Within GGA-PBEsol, the close-packed B-type step (triangular microfacet) on the (111) surface of cubic Co [No. 225] (unreconstructed, one layer high, from the vicinal (553) surface with terraces 9.2 Å wide) (remark: the same calculation in r2SCAN+rVV10 missed its lab check) is found to have a formation energy per step-edge period of 467 meV and a formation energy per unit length of step edge of 190.9 meV/Å.